Computed values

When Co3ErFe2 [P6/mmm, No. 191] is calculated with r²SCAN (remark: 4f levels left out), the computed bandgap is 0.0 eV.